V7Si (space group I4/mmm)
functional: r2SCAN
volume: 13.1 Å³/atom

Li2NpPuBr8 (space group P-1)
functional: r2SCAN+rVV10
volume: 30.4 Å³/atom

Ca5Ag6In (space group Immm)
functional: r2SCAN
volume: 23.9 Å³/atom

Hf2Pd2GaBi (space group I-42d)
functional: r2SCAN
volume: 20.8 Å³/atom

BaCu4SeS2 (space group P4/mmm)
functional: r2SCAN
volume: 18.0 Å³/atom

PuH2 (space group Fm-3m)
functional: r2SCAN
volume: 12.6 Å³/atom

BaLaTi2O6 (space group P4/mmm)
functional: r2SCAN+U
volume: 12.5 Å³/atom

Ti5As2S (space group Pbam)
functional: r2SCAN
volume: 15.6 Å³/atom